Simulation summary

Formula & System & Functional & Remark & Initial-state O 1s core-level shift (CLS) from the mean O binding energy in the defect-free film [eV] & Defect-induced initial-state shift in the O 1s binding energy of the same atom [eV] \\
\hline
amorphous phase of InGaZnO$_4$ (3 K/ps quench) & O atom (bonded to 1 In, 1 Ga and 1 Zn; 3.15 Å from the defect) at interstitial H (charge -1; as H on metal; nearest metals In at 1.8 Å, Zn at 2.5 Å, Ga at 2.9 Å, In at 3.1 Å and Ga at 3.1 Å) & r²SCAN & not checked against measurements; a learned potential made the glass; usually not the lowest form at this charge; includes a lasting rearrangement of the glass; without the cell's charged background, about 0.2 eV higher per unit of positive charge; with the core hole its sign may differ & 0.11 & -0.02 \\